With r²SCAN, we obtain for amorphous Ru₅₀Zr₅₀ with one Zr atom replaced by B (mean over sites) (remark: a learned potential made the glass) a Bader charge on the B atom of -0.43 e, an atomic volume of B from Bader analysis of 10.0 Å3, a local moment on the B atom of 0 μ_B and a nearest-neighbor distance of B of 2.07 Å.
With PBEsol on rescaled r2SCAN geometries, we obtain for one P atom captured by the Al monovacancy in RhAl (rhodium aluminide) (Pm3̄m, #221) (P next to 8 Rh and 6 Al, including the vacancy's formation, P taken from PH3 with release of H2, removed Al referred to the pure element) (remark: not checked against measurements) an E_sol (no ZPE) of 2.21 eV and a ZPE-corrected solution energy (ZPE from r2SCAN) of 2.02 eV.
With PBEsol ΔSCF on HSE06 geometries, we obtain for an O atom (bonded to 3 Al at 1.75 to 1.85 Å; 3.1 Å from the defect's centre; 1.9 Å into the amorphous Al2O3 from the interface) at an As dangling bond (backed by two Ga and one As) (charge -1; 0.7 Å into the GaAs from the interface) in a stack of Al₂O₃ on arsenic-terminated (001) GaAs (remark: atoms' shifts narrowly missed their lab check; one small model of the interface) an O 1s chemical shift from the average binding energy in the bulk-like region of the amorphous Al₂O₃ in the absence of the defect of 0.06 eV, an initial-state component of the O 1s binding-energy shift, referenced to the average peak position inside the pristine a-Al₂O₃ of 0.40 eV and an O 1s CLS, screening part (ref. mean line inside defect-free a-Al₂O₃) of -0.34 eV.
Calculations on the Brᵢ defect in TaN (tantalum nitride) (P6̄2m, #189) (most stable site, Br takes a site of N and pushes that atom out, Br next to 5 Ta and 4 N, host N displaced off the lattice sites) with r²SCAN yield an energy quantum of the softest of the three localised bromine vibrations with the host held fixed of 32 meV, an energy quantum of the second-highest of the three localised bromine vibrations with the host held fixed of 35 meV and a highest of the three localised-mode energies of bromine (frozen host) of 44 meV.
With r²SCAN, we obtain for an O atom (bonded to 4 In; 3.48 Å from the defect) at interstitial H (charge +1; as a hydroxyl; nearest metals In at 2.6 Å, In at 2.7 Å, In at 2.8 Å, In at 2.9 Å and In at 3.0 Å) in amorphous In-Zn mixed oxide with a molar In-to-Zn ratio of 5:1 (remark: such values missed their lab check; a learned potential made the glass; the sign means little, as η is near 1) a nuclear quadrupole coupling constant C_Q of ¹⁷O of -2.02 MHz and an asymmetry parameter η of the electric field gradient tensor of 0.94.
With HSE06 on r2SCAN geometries, we obtain for an O atom (bonded to 3 Ga; 3.80 Å from the defect) at an O vacancy holding one H (charge +1; as H on metal; the missing O was bonded to 2 Ga and 1 Zn; nearest metals Ga at 2.1 Å, Zn at 2.3 Å, Ga at 2.4 Å, Ga at 3.0 Å and Zn at 3.2 Å) in amorphous Ga-Zn oxide (Ga:Zn = 1:2) (remark: such values missed their lab check; a learned potential made the glass; includes a lasting rearrangement of the glass) a nuclear quadrupole coupling constant C_Q of ¹⁷O of 4.73 MHz.
With TASK, we obtain for a near-interface H interstitial at Al₂O₃ on Al₀.₂₅Ga₀.₇₅N(0001) (5.0 Å into the Al0.25Ga0.75N from interface 2, the N face, (000-1), of Al0.25Ga0.75N against Al2O3, bonded to 1 N at charge +1, bonded to 2 Al + 1 Ga at charge -1) (remark: one site in one model; shallow levels aren't counted) an energetically favoured charge state with E_F at the top of the Al₀.₂₅Ga₀.₇₅N valence band of 1 e and a lowest-energy charge state with the Fermi level at the Al₀.₂₅Ga₀.₇₅N CBM of -1 e.
With rev-vdW-DF2, we obtain for interstitial F in the subsurface region of the Mo/Si-terminated tetragonal MoSi₂(110) surface (the most weakly bound atom of an adsorbed layer of 5.6 F atoms/nm² (3 per cell), with the others left on the surface, most stable site 2.15 to 4.3 Å deep) (remark: run without spin, though it may be magnetic; metastable, as a structure with a displaced host atom lies over 1 eV lower) a maximum displacement of a substrate atom due to all F atoms in the supercell of 1.20 Å and a substrate deformation energy per supercell caused by all its F atoms of 2.98 eV.
With HSE06+D3(BJ), we obtain for an O vacancy near the interface of a-Al₂O₃ on ML MoS₂ (6.3 Å into the amorphous Al2O3 from interface 2, at a site bonded to 3 Al) (remark: one site in one model) a net magnetic moment (spin only) in charge state 0 of 0.00 μ_B and a shortest distance between Al atoms on opposite sides of the vacancy, charge state 0 of 2.56 Å.
With PBEsol on HSE06 geometries, we obtain for Sr on Hf's site next to a vacancy of O in monoclinic HfO2 (P21/c) (charge -1, spin 1/2, on the O site with 3 Hf at a mean 2.08 Å, about C1 symmetry, nucleus: O with 3 Hf at 2.06 to 2.13 Å, 2.13 Å from the atom with the most spin) an a_iso(¹⁷O) of -8.24 MHz, an anisotropic ¹⁷O hyperfine coupling constant b (A∥ = a + 2b) of -2.10 MHz, a ¹⁷O C_Q of 0.80 MHz and a net spin within the atom's Voronoi cell of 0.037 electrons.
Calculations on an ordered monolayer of the carboxylic acid C9H18O2 (R-COOH → RCOO* + H*, R = octyl, H* on a surface anion) on clean AlN(101̄0) surface (4.32 molecules per nm², 2 per cell) with BEEF-vdW on rev-vdW-DF2 geometries (remark: this kind of calculation missed its lab check; such changes were mostly too negative) yield a work function shift ΔΦ on coating (vacuum-level step, excluding band bending) of -0.40 eV.
Calculations on the gas-phase oxygen transfer Ru(CH2CHCHCH2)(CO)2 + N2O → RuO(CH2CHCHCH2)(CO)2 + N2 with transition-state theory with Eckart tunneling on ωB97M-V//ωB97X-D3(BJ) (remark: this method missed its lab check on rates; a far lower saddle may exist) yield a log10 of the ratio of reaction rate to collision rate at 100 °C in the high-pressure limit of -20.5, a log10 of the ratio of reaction rate to collision rate at 200 °C in the high-pressure limit of -17.1, a log10 of the ratio of reaction rate to collision rate at 300 °C in the high-pressure limit of -14.8 and a log10 of the ratio of reaction rate to collision rate at 400 °C in the high-pressure limit of -13.2.
Calculations on wurtzite GaN with Sr on 8.33% of the cation sites and Hf on 8.33% of the cation sites (stress-free, one quasi-random Ga40Sr4Hf4N48 cell) with r2SCAN+rVV10 yield a calculated density of 6.407 g/cm^3, an effective polar phonon frequency normal to the c axis of 508 cm^-1 and an effective IR-active phonon frequency for E ∥ c of 468 cm^-1.
Calculations on gaseous BBr3(NHMe2) (name: tribromo(dimethylamine)boron) with ωB97M-V//ωB97X-D3(BJ) yield a Br 4p AO contribution to the ionized MO (vertical ionization) of 99 % and a √⟨r²⟩ of the orbital emptied upon vertical ionization of 2.3 Å.
With LAK on r2SCAN geometries, we obtain for a Zn atom (bonded to 5 O at 2.09 to 2.27 Å) in amorphous In-Zn mixed oxide with a molar In-to-Zn ratio of 1:2 (defect-free, quenched sample 5) (remark: such values missed their lab check; a learned potential made the glass) a ⁶⁷Zn quadrupole coupling constant (C_Q) of 19.5 MHz.
With TASK on r2SCAN+rVV10 geometries, we obtain for (001)-oriented polar orthorhombic ZrO₂ (space group Pca2_1) between short-circuited (110)-oriented tungsten electrodes (8 cation planes thick, bcc W strained to fit the film, abrupt single-domain model, polarization counted from cubic fluorite, with 1/2 O removed and 1/2 N added for each outermost cation at its top interface, polarized away from the top interface) (remark: not checked against measurements) a ΔΦ_Bn (top interface, vs. stoichiometric interface) of -0.12 eV.